First-principles data

SevenNet-l3i5 (machine-learned potential) run on orthorhombic NbPtGe [Pnma, #62] finished: volume = 16.4 Å^3/atom
DFT (r2SCAN) run on hexagonal Mg14GaSn [P-6m2, #187] finished: lattice constant a = 6.328 Å, c-axis length = 10.14 Å
LDA+U run on rhombohedral Y6UO12 [R-3, #148], neutral V_Y defect, 38-atom simulation cell finished: cell spin magnetic moment = 3 μB, maximum site-projected spin moment = 0.498 μB
DFT (PBEsol) run on rhombohedral ScHfN2 [R-3m, #166], neutral V_Sc defect, 28-atom simulation cell, with respect to the elemental phases finished: formation enthalpy = 4.25 eV
hybrid DFT (HSE06) run on orthorhombic MgScZr2 [Pmm2, #25], neutral Mg_Zr defect (next to 4 Mg, 2 Sc and 6 Zr), 32-atom simulation cell finished: electronic density of states near the Fermi level (within about 0.4 eV) = 0.788 states/eV per atom
DFT (r2SCAN) run on Hf4SiC2 [Cmcm] finished: heat of formation = -0.93 eV per atom
DFT (PBEsol) run on monoclinic Bi3SbTe6 [P2_1/m, #11], (010) face, 8.6 Å thick film finished: electron affinity χ = 4.08 eV
HISS run on Ca2CdSbBi [Cmc21], (100) surface, 9.3 Å film finished: electron affinity χ = 3.44 eV
rev-vdW-DF2 run on Sr2CaBN3 [P4/mmm], (110) surface, 7.8 Å film finished: calculated lowest direct bandgap = 1.080 eV
PBEsol+DMFT run on orthorhombic Zr8CrFe2Pt [C222, #21] finished: largest long-lived d-shell local moment in the paramagnetic state = 0.790 μB, largest instantaneous d-shell moment m_inst = 2.172 μB, quasiparticle mass renormalization = 1.221
hybrid DFT (HSE06) run on Ca6HfSe5S3 [Fmm2] finished: hole effective mass (harmonic mean over directions) = 0.555 m_0, E_mix (ref. Ca6HfS8 and Ca6HfSe8, both Fm-3m) = 9.195 meV/atom
DFT (r2SCAN) run on MnCr2TeO8 [Cmmm], neutral Mn-on-Cr antisite, 24-atom cell (remark: not the ground state) finished: mean outward relaxation of the nearest neighbours around the defect = -0.026 Å, maximum atomic displacement in the host lattice = 0.043 Å